Calculated properties

## B1 CaSe
PET-OMAD-S (machine-learned potential) results
G<sub>VRH</sub>: 32.33 GPa
polycrystalline Young's modulus (Hill): 79.14 GPa
elastic constant C<sub>11</sub>: 111.2 GPa
elastic constant C<sub>12</sub>: 16.01 GPa
elastic constant C<sub>44</sub>: 24.83 GPa
maximum zone-centre vibrational frequency of the computational cell: 191.7 cm-1